DFT results

With AM05, we obtain for HfLi2K2Te4 (space group C2/m, monoclinic) (remark: doubtful) a mean electron effective mass of 0.30 m_e.
With DFT (PBEsol), we obtain for Mg2SiGe2 (space group R3m, rhombohedral) a formation energy of 0.3 eV/atom.
Calculations on CuPtBa2 (space group P21/m, monoclinic) with DFT (PBEsol) yield a transverse speed of sound in a polycrystal of 1.425 km/s and an elastic Debye temperature of 153.8 K.
Calculations on HfLa2SrO6 (space group R-3, rhombohedral) with MACE-MPA-0+D3(BJ) (machine-learned potential) yield a volume of 16 Å³/atom.
With SG4, we obtain for Ni3IrCa2P4 (space group P-4m2, tetragonal) (under 4 GPa pressure) a density of states within about 0.2 eV of the Fermi level of 0.554 states/eV per atom.
Calculations on CoFeRu4Sc6 (space group P4/mmm, tetragonal) (uniaxial strain ∥ [100]: +3%) with DFT (PBEsol) yield a net magnetic moment of 0.1 μB/atom.
With HSE06 hybrid DFT, we obtain for CuZr2AsP (space group P3m1, trigonal) (under 5 GPa pressure) a theoretical band gap of 0.0 eV.
With HSE06 hybrid DFT, we obtain for CrVC (space group P-31m, trigonal) a volume of 10 Å³/atom.
With r2SCAN meta-GGA, we obtain for Y2C3 (space group I-43d, cubic) (under 16 GPa pressure) a lattice constant a of 7.966 Å, a density of 5.620 g/cm³, a mean distance to the nearest neighbour of 1.767 Å, a shortest distance from Y to its first shell of neighbours of 2.427 Å, a longest distance from Y to its first shell of neighbours of 2.733 Å and a change in volume of -9.752 %. In the lab, Y2C3 (Pu2C3 type, I-43d) shows a density of 5.09 g/cm³ (X-ray density; prepared at 70 kbar, 1300 C, X-ray diffraction). In the lab, Y2C3 (Pu2C3 type, I-43d) at ambient pressure shows a = 8.198 Å (polycrystal, 298 K, powder X-ray diffraction).
Calculations on ordered Hf0.5Zr0.5O2 (space group P4/nmm, tetragonal) with r2SCAN meta-GGA yield a lattice constant a of 3.579 Å, a lattice constant c of 10.13 Å, a density of 8.542 g/cm³ and a mean distance to the nearest neighbour of 2.189 Å.
Calculations on Mo2NbSe4Te2 (space group P-6m2, hexagonal) (uniaxial strain ∥ [11-20]: +1.6%) with TM yield a net magnetic moment of 0.1 μB/atom.
With MVS, we obtain for AlZnCo2Rh2Ti2 (space group Imma, orthorhombic) a density of states within about 0.4 eV of the Fermi level of 0.551 states/eV per atom.